Zn3MoN4 in Pnma, (100) surface / the study of adsorption in HSE06 (starting from r2SCAN's structures) / adsorption energy of H by HSE06 0.13 eV
Al2 Li1 Ni3(011̄2) slab in P3̄m1 / the study of adsorption in HSE06 (starting from r2SCAN's structures) / adsorption energy of H by HSE06 -0.89 eV / adsorption energy of N by HSE06 -0.52 eV / adsorption energy of H less that of N by HSE06 -0.37 eV
Cr7 O12 Rb3(001) slab in C2/m / the study of adsorption in HSE06 (starting from r2SCAN's structures) / adsorption energy of H by HSE06 -0.26 eV
orthorhombic platinum silicide(011) slab in Pnma / the study of adsorption in HSE06 (starting from r2SCAN's structures) / adsorption energy of H by HSE06 -0.87 eV / adsorption energy of CO by HSE06 -0.54 eV / adsorption energy of H less that of CO by HSE06 -0.33 eV
HfGe in P21/m, (001) surface / the study of adsorption in HSE06 (starting from r2SCAN's structures) / adsorption energy of H by HSE06 -0.07 eV / adsorption energy of N by HSE06 -0.63 eV / adsorption energy of H less that of N by HSE06 0.55 eV
Re1 Si10 W4(310) slab in I4/m / the study of adsorption in HSE06 (starting from r2SCAN's structures) / adsorption energy of H by HSE06 -0.64 eV / adsorption energy of Cl by HSE06 -1.18 eV / adsorption energy of H less that of Cl by HSE06 0.55 eV
Ti3Al7 in C2/m, (001) surface / the study of adsorption in HSE06 (starting from r2SCAN's structures) / adsorption energy of H by HSE06 -0.31 eV / adsorption energy of N by HSE06 -1.22 eV / adsorption energy of H less that of N by HSE06 0.92 eV
Ge2 I24 Mn13(0001) slab in P3̄, slab: large / the study of adsorption in HSE06 (starting from r2SCAN's structures) / adsorption energy of H by HSE06 -0.38 eV
Pt8 Rh2 Si5(001) slab in I4/mmm / the study of adsorption in HSE06 (starting from r2SCAN's structures) / adsorption energy of H by HSE06 -0.38 eV / adsorption energy of H less that of S by HSE06 0.10 eV
La1 S3 Sb1(100) slab in P2₁/c / the study of adsorption in HSE06 (starting from r2SCAN+rVV10's structures) / adsorption energy of H by HSE06 0.71 eV
La1 O6 Sr2 Ta1(100) slab in P2₁/c / the study of adsorption in HSE06 (starting from r2SCAN's structures) / adsorption energy of H by HSE06 0.71 eV
rock-salt zirconium monophosphide(100) slab / the study of adsorption in HSE06 (starting from r2SCAN's structures) / adsorption energy of H by HSE06 0.42 eV / adsorption energy of CO by HSE06 -0.73 eV / adsorption energy of H less that of CO by HSE06 1.15 eV
O6 Ru1 Sr4(112̄0) slab in R3̄c, slab: large / the study of adsorption in HSE06 (starting from r2SCAN's structures) / adsorption energy of H by HSE06 -0.70 eV
Ge1 In2 Ni3(101̄1) slab in P6/mmm / the study of adsorption in HSE06 (starting from r2SCAN's structures) / adsorption energy of H by HSE06 -0.20 eV / adsorption energy of S by HSE06 -0.91 eV / adsorption energy of H less that of S by HSE06 0.71 eV
Ge2 Hf2 Ni1 P1 S1(001) slab in P4/nmm / the study of adsorption in HSE06 (starting from r2SCAN's structures) / adsorption energy of H by HSE06 0.61 eV / adsorption energy of CO by HSE06 -0.49 eV / adsorption energy of H less that of CO by HSE06 1.10 eV
K5 P1 S1(101̄0) slab in P6₃/mmc / the study of adsorption in HSE06 (starting from r2SCAN+rVV10's structures) (remark: at this coverage) / adsorption energy of H by HSE06 -0.25 eV
ZnNb4S8 in F-43m, (100) surface / the study of adsorption in HSE06 (starting from r2SCAN's structures) / adsorption energy of H by HSE06 -0.21 eV
N16 W1 Zr15(110) slab in Cmmm / the study of adsorption in HSE06 (starting from r2SCAN's structures) / adsorption energy of H by HSE06 -0.98 eV / adsorption energy of N by HSE06 -0.66 eV / adsorption energy of H less that of N by HSE06 -0.32 eV
W3Si in P4/nmm, (001) surface / the study of adsorption in HSE06 (starting from r2SCAN's structures) / adsorption energy of H by HSE06 -0.52 eV
Ba3 Cu8 K1 S8(201) slab in Pm / the study of adsorption in HSE06 (starting from r2SCAN's structures) / adsorption energy of H by HSE06 -0.54 eV / adsorption energy of CH3 by HSE06 0.36 eV / adsorption energy of H less that of CH3 by HSE06 -0.90 eV
Cu3 Li1 S7 Si2 Zn1(100) slab in P1 / the study of adsorption in HSE06 (starting from r2SCAN's structures) / adsorption energy of H by HSE06 1.26 eV
ullmannite-type IrSbSe in P213, (100) surface / the study of adsorption in HSE06 (starting from r2SCAN+rVV10's structures) (remark: at this coverage) / adsorption energy of H by HSE06 -0.68 eV
Bi1 Er1 S3(100) slab in Pnma, slab: large / the study of adsorption in HSE06 (starting from r2SCAN+rVV10's structures) / adsorption energy of H by HSE06 0.17 eV
Pt9 Sb2 Tm1(0001) slab in P3̄m1 / the study of adsorption in HSE06 (starting from r2SCAN's structures) / adsorption energy of H by HSE06 -0.66 eV / adsorption energy of S by HSE06 -1.11 eV / adsorption energy of H less that of S by HSE06 0.46 eV